Computed values

the gas-phase reaction SiCl2(NCMe) → SiCl2 + MeCN (NCMe: acetonitrile) was studied in a collision-limit estimate on ωB97M(2)//PBE0-D3(BJ) (remark: not checked against measurements), where its log10 of the upper limit to the high-pressure-limit rate constant (s⁻¹) at 200 °C equals 13.0.
Within a collision-limit estimate on r²SCAN-D4//PBE0-D3(BJ), the gas-phase reaction ZrCp2Et2 → ZrCp2Et + Et (remark: not checked against measurements) is found to have a log10 of the upper limit to the high-pressure-limit rate constant (s⁻¹) at 200 °C of -1.5, a log10 of the upper limit to the high-pressure-limit rate constant (s⁻¹) at 300 °C of 2.3 and a log10 of the upper limit to the high-pressure-limit rate constant (s⁻¹) at 400 °C of 5.0.
Within a collision-limit estimate on CCSD(T)//PBE0-D3(BJ), the gas-phase reaction Mo(CO)5(PF3) → Mo(CO)5 + PF3 (remark: not checked against measurements) is found to have a log10 of the upper limit to the high-pressure-limit rate constant (s⁻¹) at 200 °C of 0.0, a log10 of the upper limit to the high-pressure-limit rate constant (s⁻¹) at 300 °C of 3.2 and a log10 of the upper limit to the high-pressure-limit rate constant (s⁻¹) at 400 °C of 5.3.
Within a collision-limit estimate on ωB97M-V//PBE0-D3(BJ), the gas-phase reaction Si(OMe)3(hfac) → Si(OMe)3 + hfac (hfac: hexafluoroacetylacetonato) (remark: not checked against measurements) is found to have a log10 of the upper limit to the high-pressure-limit rate constant (s⁻¹) at 200 °C of -31.0, a log10 of the upper limit to the high-pressure-limit rate constant (s⁻¹) at 300 °C of -21.9 and a log10 of the upper limit to the high-pressure-limit rate constant (s⁻¹) at 400 °C of -15.5.
the gas-phase reaction SbHMe2 → SbMe2 + H was studied in a collision-limit estimate on ωB97M(2)//PBE0-D3(BJ) (remark: not checked against measurements), where its log10 of the upper limit to the high-pressure-limit rate constant (s⁻¹) at 200 °C equals -14.4, its log10 of the upper limit to the high-pressure-limit rate constant (s⁻¹) at 300 °C equals -9.0 and its log10 of the upper limit to the high-pressure-limit rate constant (s⁻¹) at 400 °C equals -5.3.
Within a collision-limit estimate on ωB97M-V//PBE0-D3(BJ), the gas-phase reaction Ti(C5Me5)(NMe2)3 → Ti(C5Me5)(NMe2)2 + NMe2 (remark: not checked against measurements) is found to have a log10 of the upper limit to the high-pressure-limit rate constant (s⁻¹) at 200 °C of -6.8, a log10 of the upper limit to the high-pressure-limit rate constant (s⁻¹) at 300 °C of -2.0 and a log10 of the upper limit to the high-pressure-limit rate constant (s⁻¹) at 400 °C of 1.3.
the gas-phase reaction [GaCl2(SMe)]2 → 2 GaCl2(SMe) was studied in a collision-limit estimate on CCSD(T)//PBE0-D3(BJ) (remark: not checked against measurements), where its log10 of the upper limit to the high-pressure-limit rate constant (s⁻¹) at 200 °C equals 2.7, its log10 of the upper limit to the high-pressure-limit rate constant (s⁻¹) at 300 °C equals 5.6 and its log10 of the upper limit to the high-pressure-limit rate constant (s⁻¹) at 400 °C equals 7.7.
Within a collision-limit estimate on ωB97M-V//PBE0-D3(BJ), the gas-phase reaction InMeF2 → InF2 + Me (remark: not checked against measurements) is found to have a log10 of the upper limit to the high-pressure-limit rate constant (s⁻¹) at 200 °C of -11.7, a log10 of the upper limit to the high-pressure-limit rate constant (s⁻¹) at 300 °C of -6.5 and a log10 of the upper limit to the high-pressure-limit rate constant (s⁻¹) at 400 °C of -2.8.
the gas-phase reaction Hf(NMe2)3(O2CH) → Hf(NMe2)3 + O2CH was studied in a collision-limit estimate on ωB97M(2)//PBE0-D3(BJ) (remark: not checked against measurements; the functionals disagree widely), where its log10 of the upper limit to the high-pressure-limit rate constant (s⁻¹) at 200 °C equals -44.3, its log10 of the upper limit to the high-pressure-limit rate constant (s⁻¹) at 300 °C equals -33.2 and its log10 of the upper limit to the high-pressure-limit rate constant (s⁻¹) at 400 °C equals -25.4.
Within a collision-limit estimate on PBE0-D3(BJ), the gas-phase reaction VBr3 → VBr2 + Br (remark: not checked against measurements) is found to have a log10 of the upper limit to the high-pressure-limit rate constant (s⁻¹) at 200 °C of -14.6, a log10 of the upper limit to the high-pressure-limit rate constant (s⁻¹) at 300 °C of -9.3 and a log10 of the upper limit to the high-pressure-limit rate constant (s⁻¹) at 400 °C of -5.6.
the gas-phase reaction ScCl3(NH3) → ScCl3 + NH3 was studied in a collision-limit estimate on r²SCAN-D4//PBE0-D3(BJ) (remark: not checked against measurements), where its log10 of the upper limit to the high-pressure-limit rate constant (s⁻¹) at 200 °C equals 0.2, its log10 of the upper limit to the high-pressure-limit rate constant (s⁻¹) at 300 °C equals 3.1 and its log10 of the upper limit to the high-pressure-limit rate constant (s⁻¹) at 400 °C equals 5.2.
Within a collision-limit estimate on CCSD(T)//PBE0-D3(BJ), the gas-phase reaction Ga(CF3)3 → Ga(CF3)2 + CF3 (remark: not checked against measurements) is found to have a log10 of the upper limit to the high-pressure-limit rate constant (s⁻¹) at 200 °C of -12.4, a log10 of the upper limit to the high-pressure-limit rate constant (s⁻¹) at 300 °C of -6.8 and a log10 of the upper limit to the high-pressure-limit rate constant (s⁻¹) at 400 °C of -2.8.